At the DFT-r2SCAN level, strontium scandium vanadium nitride (Sr<sub>32</sub>ScV<sub>7</sub>N<sub>32</sub>) in No. 1 shows an enthalpy of formation of -1.10 eV/atom.
According to DFT-r2SCAN, thallium niobium selenide (Tl<sub>2</sub>Nb<sub>3</sub>Se<sub>6</sub>) in No. 155 has an enthalpy of formation of -0.94 eV/atom.
At the r²SCAN+rVV10 level, CaCTeO<sub>5</sub> in No. 61 shows an enthalpy of formation of -1.99 eV/atom.
According to DFT-r2SCAN, the Sm-Ni-Ga compound Sm<sub>3</sub>Ni<sub>6</sub>Ga<sub>2</sub> in No. 229 has an enthalpy of formation of -0.48 eV/atom.
According to DFT-HSE06, Li<sub>16</sub>BeFe<sub>8</sub>B<sub>7</sub>O<sub>32</sub> in No. 5 has an enthalpy of formation of -2.14 eV/atom.
At the DFT-HSE06 level, Ge<sub>3</sub>Si<sub>13</sub> in No. 1 shows an enthalpy of formation of 0.01 eV/atom.
According to DFT-PBEsol, Cu<sub>4</sub>SiP<sub>8</sub> in No. 88 has an enthalpy of formation of -0.17 eV/atom.
According to r²SCAN+rVV10, Sc2CuSe in P4/nmm has an enthalpy of formation of -0.92 eV/atom.
According to DFT-r2SCAN, tungsten iron boride (W<sub>2</sub>FeB<sub>2</sub>) in No. 127 has an enthalpy of formation of -0.38 eV/atom.
At the r²SCAN0 level, hafnium osmium oxide (Hf<sub>7</sub>OsO<sub>16</sub>) in No. 225 shows an enthalpy of formation of -3.42 eV/atom.
At the r²SCANh level, NaAg<sub>15</sub>Al<sub>16</sub>Se<sub>8</sub>S<sub>24</sub> in No. 1 shows an enthalpy of formation of -0.94 eV/atom.
According to DFT-r2SCAN, the Zr-Au-In compound ZrAuIn in No. 216 has an enthalpy of formation of -0.08 eV/atom.